DFT results

Crystal  Space group  Case  Theory  Remark  Density of states within about 0.4 eV of the Fermi level [states/eV per atom]
monoclinic AlP2N3  No. 12  +0.5% biaxial strain in the (001) plane  vdW-DF-C09  doubtful  0.157